{"compound": "SiHI2* on Si-terminated PtSi(011) (b < a < c) at a preadsorbed F coverage of 5.1 nm⁻²", "system": "in-plane cell area 1.58 nm²", "method": "rev-vdW-DF2", "nearest surface Pt distance from adsorbate Si [Å]": 2.43, "longest I–Si bond in the adsorbed species [Å]": 2.54, "Si–H bond length in the adsorbate [Å]": 1.49}